Simulation summary

| Crystal | Space group | Case | Method | Result |
|---|---|---|---|---|
| Ru-Ir-Cu-Pt compound RuIrCuPt | P4mm | - | PBE | mean density of states in a window of roughly ±0.2 eV centred on EF 0.703 states/eV per atom; mean Fermi velocity ⟨vF⟩ 4.631 10⁵ m/s |
| VPt2Se6 (vanadium platinum selenide) | C2/m | -3% equibiaxial strain in (001) | PBE+rVV10L | mean density of states in a window of roughly ±0.2 eV centred on EF 0.467 states/eV per atom; degree of spin polarisation around EF 66.87 %; largest local spin magnetic moment μ_spin 1.374 μ_B |
| V6OsGe (vanadium osmium germanide) | Pm-3 | - | PBE | mean density of states in a window of roughly ±0.2 eV centred on EF 0.874 states/eV per atom |
| Ni4Al2BiSb | Pm | +1% uniaxial strain along [001], other dimensions held | AM05 | mean density of states in a window of roughly ±0.2 eV centred on EF 0.492 states/eV per atom; energy relative to the unstrained structure 0.676 meV/atom; uniaxial stress (+ tensile, − compressive) 1.430 GPa |
| IrPdGeSi | Pm | -2.4% equibiaxial strain in (100) | LDA | mean density of states in a window of roughly ±0.2 eV centred on EF 0.233 states/eV per atom; average in-plane stress (σxx + σyy)/2 (tensile > 0) -7.480 GPa |
| BaBSiH | P3m1 | - | PBE | mean density of states in a window of roughly ±0.2 eV centred on EF 0.074 states/eV per atom |
| ordered TiW0.5Mo0.5C2 | C2/m | +3% biaxial strain parallel to (001), zero out-of-plane strain | r2SCAN | mean density of states in a window of roughly ±0.2 eV centred on EF 0.326 states/eV per atom; energy relative to the unstrained structure 41.03 meV/atom; average in-plane stress (σxx + σyy)/2 (tensile > 0) 20.07 GPa |
| FeB-type TiSi | Pnma | +3% uniaxial strain along [100], other dimensions held | LDA | mean density of states in a window of roughly ±0.2 eV centred on EF 0.326 states/eV per atom |